Compound	Case	Theory	Result
intermediate of the gas-phase ligand exchange Sc(N(CH3)2)3 + Al(CH3)3 → Sc(N(CH3)2)2(CH3) + Al(N(CH3)2)(CH3)2	in the singlet state, with the new bonds and those yet to be cleaved	ωB97X-D3(BJ)	d(Al–N) for the bond formed by the reaction 1.95 angstrom; Mayer bond index of the Al-N bond that the reaction creates 0.57
post-reaction complex of the gas-phase silylation Al(N(CH3)2)3 + Si2H6 → Al(N(CH3)2)2(SiH3) + SiH3N(CH3)2	S = 0	ωB97X-D3(BJ)	Al–N separation for the bond that undergoes scission in the reaction 1.99 angstrom; Mayer bond order for the aluminum–nitrogen bond that undergoes cleavage in the reaction 0.58; interatomic distance for the Si–Si bond that undergoes cleavage 4.21 angstrom; MBO(Si–Si), bond broken by the reaction 0.00; d(Al–Si) for the bond formed by the reaction 2.44 angstrom; Mayer bond index of the Al-Si bond that the reaction creates 0.98